DFT results

Crystal & Symmetry & Method & Remark & Enthalpy of mixing ΔH_mix from the Cmmm end members NbTa5 and NbRu5 [meV atom⁻¹] \\
\hline
NbTa2Ru3 & Cmmm & r2SCAN+rVV10 & doubtful: the cell and its end members may not have kept one structure & -211.6 \\